DFT results

With r2SCAN on HSE06 geometries, we obtain for a technetium substitutional (TcSi) in diamond cubic Si (No. 227) (charge 0, spin 1/2, about D2d symmetry, nucleus: Si with 4 Si at 2.36 Å, 7.69 Å from the atom with the most spin, mean of 4 alike) an integrated spin magnetization in the atom's Voronoi volume of 0.003 electrons.

With PBEsol on HSE06 geometries, we obtain for interstitial Ta in beta-Si3N4 (P63/m) (charge 0, spin 1/2, about S6 symmetry, nucleus: Ta with 6 N at 2.44 Å and 6 Si at 2.76 Å, part of the defect and with the most spin) an integrated spin magnetization in the atom's Voronoi volume of 0.732 electrons.

Calculations on the lithium interstitial (Li(i)) in monoclinic HfO2 (charge 0, spin 1/2, about C1 symmetry, nucleus: Hf with 7 O at 2.05 to 2.26 Å, 5.62 Å from the atom with the most spin) with DD-PBE0 on HSE06 geometries (remark: this charge is never the stable one) yield an integrated spin magnetization in the atom's Voronoi volume of 0.010 electrons.

Calculations on a vanadium dopant on a silicon site in low quartz (SiO2) (charge -1, spin 1, about C2 symmetry, nucleus: Si with 4 O at 1.58 to 1.63 Å, 3.16 Å from the atom with the most spin, mean of 2 alike, the lower in isotropic coupling's size of 2 such) with DD-PBE0 on HSE06 geometries yield an integrated spin magnetization in the atom's Voronoi volume of 0.004 electrons.